Calculated properties

We ran HSE06 on ScAg2Ga2 in #139 (remark: doubtful: the cell is unstable against strain in DFT) and found that its elastic constant C11 is 43.09 GPa, its elastic constant C12 is 141.9 GPa, its elastic constant C13 is 71.94 GPa, its elastic constant C33 is 127.5 GPa and its elastic constant C44 is 29.46 GPa.
We ran PET-OMat-S (machine-learned potential) on Ni2Li in #164 and found that its highest zone-centre vibration of the computed cell is 562.6 cm⁻¹.
We ran r²SCAN+rVV10 on WMo2Se2Te4 in #156 ((0001) in-plane biaxial strain of -1%) and found that its lattice constant a is 3.417 Å, its lattice constant c is 21.58 Å, its density is 7.947 g/cm³, its mean distance to the nearest neighbour is 2.652 Å, its shortest distance from Te to its first shell of neighbours is 2.699 Å and its longest distance from Te to its first shell of neighbours is 2.700 Å.
When MoZnAl2 in I4/mmm is calculated with PBEsol, the elastic constant C33 is 326.2 GPa, the elastic constant C44 is 107.2 GPa, the Drude plasma energy (mean over directions) is 2.161 eV, the Drude plasma energy (in the basal plane) is 2.130 eV, the resistivity times mean free path, ρλ (mean over directions) is 57.36 10⁻¹⁶ Ω m² and the resistivity times mean free path, ρλ (in the basal plane) is 58.98 10⁻¹⁶ Ω m².